Bi2InBa2 in Cmc2_1
functional: r2SCAN+rVV10
interband ε2 (3 eV): 14
interband ε2 (5 eV): 5.8